Computed values

compound & case & functional & remark & result \\
\hline
clean strained Si(001)-(2×1), ε_∥ = +3.0% & reaction SiH4(g) → SiH3* + H* (dissociative adsorption) at the two atoms of one dimer (bare Si and bare Si), 2.51 nm² cell & RPBE//r²SCAN+rVV10 & not checked against measurements & adsorption energy prior to reaction, negative for binding -0.01 eV; energy of reaction, from isolated reactants to product -1.77 eV \\
amorphous SiO2 with 4.1 Si-CH3 per nm² & etch step (*O)3Si(CH3) + HF(g) → (*O)3SiF + CH4(g) (HF replacing CH3), at a site where one Si atom starts bonded to O at 1.62, O at 1.64, O at 1.67, C at 1.85 Å, 1.45 nm² cell & ωB97M-V//r²SCAN+rVV10 & not checked against measurements; one patch of a glass that a learned potential made; one site of one small amorphous model & pre-reaction adsorption energy, negative for a bound state -0.40 eV \\
germanium monolayer on silicon (001)-(2×1), hydrogen-passivated away from the reaction site & reaction B2H6(g) → BH3* + BH3(g) (dissociative adsorption) at the two atoms of one dimer (bare Ge and bare Ge), 2.36 nm² cell & HSE06-D3(BJ)//r²SCAN+rVV10 & not checked against measurements & adsorption energy prior to reaction, negative for binding -0.43 eV; energy of reaction between isolated reactants and isolated products 0.55 eV \\